Calculated properties

## TiNbAlC [P-6m2]
PET-MAD-S 1.6 (machine-learned potential) results
lowest Γ-point phonon frequency excluding acoustic modes (imaginary reported as negative): 94.25 1/cm

## CoNiAl2 [No. 123], (100) in-plane biaxial strain of +2.4%, no out-of-plane cell relaxation
DFT (PBEsol) results
lowest Γ-point phonon frequency excluding acoustic modes (imaginary reported as negative): 167.3 1/cm

## WMoS2Se2, two-dimensional structure, uniaxially strained by +1.6% along a shortest lattice vector
Stillinger-Weber (force field) results
lowest Γ-point phonon frequency excluding acoustic modes (imaginary reported as negative): 127.1 1/cm

## Cd2SbVAs4 [No. 25]
PET-OMAD-S+D3(BJ) (machine-learned potential) results
lowest Γ-point phonon frequency excluding acoustic modes (imaginary reported as negative): -35.18 1/cm

## SrSi2 [I4/mmm]
optB88-vdW results
lowest Γ-point phonon frequency excluding acoustic modes (imaginary reported as negative): 165.1 1/cm

## D022 tantalum trialuminide, +2% [001] uniaxial strain
vdW-DF-C09 results
lowest Γ-point phonon frequency excluding acoustic modes (imaginary reported as negative): 150.8 1/cm

## TaVS5 [No. 107]
PET-OMAD-S (machine-learned potential) results
lowest Γ-point phonon frequency excluding acoustic modes (imaginary reported as negative): -44.28 1/cm

## Sn3S2Se4 [No. 146], at 1 GPa
PBE+D3(BJ) results
lowest Γ-point phonon frequency excluding acoustic modes (imaginary reported as negative): 60.42 1/cm

## Ga3N2Bi [I-4m2]
PET-OMAD-S (machine-learned potential) results
lowest Γ-point phonon frequency excluding acoustic modes (imaginary reported as negative): 25.28 1/cm

## cubic indium arsenide [No. 216], (111) in-plane biaxial strain of +2.4%, no out-of-plane cell relaxation
PBEsol+D3(BJ) results
lowest Γ-point phonon frequency excluding acoustic modes (imaginary reported as negative): 205.6 1/cm

## Sn4C9Si3 [P3m1]
MACE-MPA-0 (machine-learned potential) results
lowest Γ-point phonon frequency excluding acoustic modes (imaginary reported as negative): -78.93 1/cm

## ScTaB4 [Pmmm]
MACE-MPA-0 (machine-learned potential) results
lowest Γ-point phonon frequency excluding acoustic modes (imaginary reported as negative): 191.5 1/cm

## half-Heusler LiCdP [No. 216]
DFT (PBEsol) results
lowest Γ-point phonon frequency excluding acoustic modes (imaginary reported as negative): 211.8 1/cm
refractive index difference n_e − n_o: 0.000

## InAlPAs [No. 156]
RPBE results
lowest Γ-point phonon frequency excluding acoustic modes (imaginary reported as negative): 70.54 1/cm

## Mg2CrMoO8 [No. 119]
MACE-MPA-0 (machine-learned potential) results
lowest Γ-point phonon frequency excluding acoustic modes (imaginary reported as negative): -44.74 1/cm

## Co5Ag6Ni [P3m1]
PET-OMat-S (machine-learned potential) results
lowest Γ-point phonon frequency excluding acoustic modes (imaginary reported as negative): 20.15 1/cm

## HgZnSTe [No. 160], at 8 GPa
DFT (r2SCAN) results
lowest Γ-point phonon frequency excluding acoustic modes (imaginary reported as negative): 20.88 1/cm

## MgCdS2 [R3m]
DFT (PBEsol) results
lowest Γ-point phonon frequency excluding acoustic modes (imaginary reported as negative): 57.76 1/cm

## In2SeS [No. 156], at 3 GPa
PET-OMAD-S+D3(BJ) (machine-learned potential) results
lowest Γ-point phonon frequency excluding acoustic modes (imaginary reported as negative): 32.52 1/cm

## Ga7AlSb8 [No. 25]
PET-MAD-S 1.6 (machine-learned potential) results
lowest Γ-point phonon frequency excluding acoustic modes (imaginary reported as negative): 44.54 1/cm

## AlB5N4Sb2 [No. 8]
PET-OMAD-S (machine-learned potential) results
lowest Γ-point phonon frequency excluding acoustic modes (imaginary reported as negative): 59.97 1/cm

## tetragonal lithium indium oxide
PET-OMAD-S (machine-learned potential) results
lowest Γ-point phonon frequency excluding acoustic modes (imaginary reported as negative): 137.5 1/cm

## Li4Cl3Br [No. 65], uniaxially strained by -3% along [100], zero transverse strain
revPBE results
lowest Γ-point phonon frequency excluding acoustic modes (imaginary reported as negative): 80.95 1/cm

## WMoO6 [No. 129]
PET-MAD-S 1.6 (machine-learned potential) results
lowest Γ-point phonon frequency excluding acoustic modes (imaginary reported as negative): -168.5 1/cm